Compound & Space group & System & Functional & Remark & Result \\
\hline
AlMoNbRh & #99 & - & WC & - & density of states within about 0.2 eV of the Fermi level 0.851 states/eV per atom; mean Fermi velocity 2.908 10⁵ m/s \\
BaN$_3$Ti$_2$ & #71 & - & HSE03 & - & density of states within about 0.2 eV of the Fermi level 0.312 states/eV per atom \\
Al$_5$NbTi$_2$ & #25 & - & rev-vdW-DF2 & - & density of states within about 0.2 eV of the Fermi level 0.498 states/eV per atom \\
CuLaMgZn & #216 & on the lattice of MgScCuZn & LDA & - & density of states within about 0.2 eV of the Fermi level 0.350 states/eV per atom; mean Fermi velocity 4.964 10⁵ m/s \\
TaNb2Cr2Mo & Cmmm & -2.4% biaxial strain in the (010) plane & r2SCAN & - & density of states within about 0.2 eV of the Fermi level 0.739 states/eV per atom; energy relative to the unstrained cell 20.29 meV/atom; mean in-plane stress, positive in tension -9.488 GPa \\
Ba2Sb & I4/mmm & -1% uniaxial strain along [110] & r2SCAN & doubtful & density of states within about 0.2 eV of the Fermi level 0.462 states/eV per atom \\
MgZnIn & F-43m & on the lattice of MgAuIn & LDA & - & density of states within about 0.2 eV of the Fermi level 0.335 states/eV per atom; mean Fermi velocity 10.63 10⁵ m/s \\
LaIr2P2 & I4/mmm & at 6 GPa & r²SCAN+rVV10 & - & density of states within about 0.2 eV of the Fermi level 0.484 states/eV per atom \\
AgCu$_2$SbTe$_4$ & #121 & -0.75% biaxial strain in the (110) plane & vdW-DF-cx & - & density of states within about 0.2 eV of the Fermi level 0.229 states/eV per atom \\
Ti3Co2Ga & P4/mmm & - & r2SCAN & - & density of states within about 0.2 eV of the Fermi level 0.906 states/eV per atom \\
CuOPdSb & #129 & on the lattice of PdCuAsO & PBEsol & - & density of states within about 0.2 eV of the Fermi level 0.408 states/eV per atom \\
BIn$_2$NP$_2$ & #8 & -2.25% uniaxial strain along [001] & AM05 & - & density of states within about 0.2 eV of the Fermi level 0.037 states/eV per atom \\
HfN$_2$Zr & #166 & on the lattice of YHfN2 & r2SCAN & - & density of states within about 0.2 eV of the Fermi level 0.336 states/eV per atom; mean Fermi velocity 7.461 10⁵ m/s; Drude plasma energy (mean over directions) 6.830 eV; Drude plasma energy (in the basal plane) 7.235 eV; resistivity times mean free path, ρλ (mean over directions) 9.193 10⁻¹⁶ Ω m²; resistivity times mean free path, ρλ (in the basal plane) 8.456 10⁻¹⁶ Ω m² \\
Au$_2$In$_2$MgSr & #164 & - & optPBE-vdW & - & density of states within about 0.2 eV of the Fermi level 0.419 states/eV per atom \\
GaIr$_2$Ti & #123 & - & r2SCAN & - & density of states within about 0.2 eV of the Fermi level 0.415 states/eV per atom; mean Fermi velocity 6.163 10⁵ m/s; Drude plasma energy (mean over directions) 5.994 eV; Drude plasma energy (in the basal plane) 5.544 eV; Drude plasma energy (along c) 6.805 eV; resistivity times mean free path, ρλ (mean over directions) 10.80 10⁻¹⁶ Ω m² \\
Al$_4$Ta & #166 & - & AM05 & - & density of states within about 0.2 eV of the Fermi level 0.499 states/eV per atom \\
Hg2WMoN4 & P-6m2 & - & PBEsol & - & density of states within about 0.2 eV of the Fermi level 0.353 states/eV per atom \\
BiIn$_4$Sb$_2$Se & #121 & +2% biaxial strain in the (100) plane, other dimensions held & PBEsol & - & density of states within about 0.2 eV of the Fermi level 0.266 states/eV per atom; energy relative to the unstrained cell 6.904 meV/atom; mean in-plane stress, positive in tension 1.500 GPa \\
CuGaMn & #194 & - & vdW-DF & - & density of states within about 0.2 eV of the Fermi level 0.568 states/eV per atom; spin polarisation near the Fermi level -34.13 %; largest spin moment on one atom 2.994 μB \\
PtCu3Ag2 & P-3m1 & on the lattice of NiCu3Ag2 & r²SCAN+rVV10 & - & density of states within about 0.2 eV of the Fermi level 0.299 states/eV per atom \\
CuGa$_2$Pt$_4$Y & #123 & - & HISS+SOC & - & density of states within about 0.2 eV of the Fermi level 0.270 states/eV per atom \\
GeMoSiTi & #25 & - & OFR2 & - & density of states within about 0.2 eV of the Fermi level 0.506 states/eV per atom \\
VTaCSe2 & P3m1 & +0.75% biaxial strain in the (11-20) plane & rVV10 & - & density of states within about 0.2 eV of the Fermi level 0.250 states/eV per atom; energy relative to the unstrained cell 0.942 meV/atom; mean in-plane stress, positive in tension 1.185 GPa \\
TiNbWAl & P4mm & at 7.5 GPa & WC & - & density of states within about 0.2 eV of the Fermi level 0.543 states/eV per atom; mean Fermi velocity 2.905 10⁵ m/s \\
MoN$_4$Ta$_2$W & #25 & - & r²SCAN+rVV10 & - & density of states within about 0.2 eV of the Fermi level 0.384 states/eV per atom \\
CaGa3Al4 & P4/mmm & on the lattice of SrGa3Al4 & HSE06 & - & density of states within about 0.2 eV of the Fermi level 0.232 states/eV per atom \\
Ba$_2$Ga$_2$SrZn$_2$ & #166 & - & AM05 & - & density of states within about 0.2 eV of the Fermi level 0.652 states/eV per atom \\
Nb2S3Se & Pm & - & rVV10 & - & density of states within about 0.2 eV of the Fermi level 0.919 states/eV per atom \\
CTaTi$_2$ & #194 & - & HSE06 & - & density of states within about 0.2 eV of the Fermi level 0.645 states/eV per atom \\
Nb3Ir & Pm-3n & +0.5% biaxial strain in the (001) plane & AM05 & - & density of states within about 0.2 eV of the Fermi level 0.672 states/eV per atom; energy relative to the unstrained cell 1.282 meV/atom; mean in-plane stress, positive in tension 2.574 GPa \\
AsGeLa$_2$Pd$_2$ & #187 & at 2 GPa & rVV10 & - & density of states within about 0.2 eV of the Fermi level 0.620 states/eV per atom \\
Ag$_3$Al & #139 & - & rev-vdW-DF2 & - & density of states within about 0.2 eV of the Fermi level 0.310 states/eV per atom; mean Fermi velocity 11.42 10⁵ m/s \\